| Crystal | Space group | Case | Functional | Remark | Formation energy [eV] |
|---|---|---|---|---|---|
| Sc3Ru3Ge2Si | P-62m, hexagonal | neutral Sc-on-Ru antisite defect, 27-atom cell, from the pure elements | HSE06 | doubtful: it includes the strain energy of another functional's geometry | 1.77 |
| ZrPd3Ge3Si | Pm, monoclinic | neutral Ge vacancy (next to 4 Ge, 5 Pd and 1 Zr), 32-atom cell, from the pure elements | HSE06 | doubtful: it includes the strain energy of another functional's geometry | 0.56 |
| YRh2GaSi | P4/nmm, tetragonal | neutral Ga self-interstitial, 30-atom cell, from the pure elements | MACE-MPA-0 (machine-learned potential) | - | 2.32 |
| Ga2AlPSb2 | P1 | neutral Al-on-Ga antisite (site 2 of 4), 36-atom cell, from the pure elements | vdW-DF-cx | doubtful: it includes the strain energy of another functional's geometry | -0.25 |